First-principles data

Formula, Space group, Method, Result
Li3PSe4, I-42m, DFT-PBE, density 3.240 g/cm³; mean distance to the nearest neighbour 2.370 Å; lattice constant a 5.963 Å; lattice constant c 10.60 Å; mean distance from Se to its nearest neighbour 2.239 Å
NbO4Sc, Cmc2_1, DFT-r2SCAN, density 4.402 g/cm³; mean distance to the nearest neighbour 1.936 Å; lattice constant a 3.693 Å; lattice constant b 15.83 Å; lattice constant c 5.212 Å; mean distance from Nb to its 6 nearest neighbours 1.999 Å
Al2Ga2InSb5, Cm, DFT-PBE, density 4.866 g/cm³; mean distance to the nearest neighbour 2.708 Å; lattice constant a 23.16 Å; lattice constant b 4.460 Å; lattice constant c 6.296 Å; β of the conventional cell 105.8 °
Al2AsGa2Sb3, Cm, DFT-PBE, density 4.639 g/cm³; mean distance to the nearest neighbour 2.598 Å; lattice constant a 14.30 Å; lattice constant b 4.311 Å; lattice constant c 7.473 Å; β of the conventional cell 100.1 °
AlGaIn4N6, Cm, DFT-PBE, density 6.204 g/cm³; mean distance to the nearest neighbour 2.034 Å; lattice constant a 12.71 Å; lattice constant b 3.424 Å; lattice constant c 8.147 Å; β of the conventional cell 104.8 °
CdHfO3, R3c, DFT-PBEsol, density 8.925 g/cm³; lattice constant a 5.522 Å; mean distance from Hf to its 6 nearest neighbours 2.082 Å
Bi4Sb4SeSTe10, P1, DFT (LDA), density 7.362 g/cm³; mean distance to the nearest neighbour 2.925 Å; lattice constant a 8.455 Å; lattice constant b 8.458 Å; lattice constant c 10.15 Å; mean distance from Se to its 3 nearest neighbours 2.836 Å
ordered Si0.5Sn0.375Ge0.125, Pm, DFT-PBE, density 4.272 g/cm³; mean distance to the nearest neighbour 2.476 Å; lattice constant a 7.287 Å; lattice constant b 4.197 Å; lattice constant c 7.300 Å; β of the conventional cell 109.6 °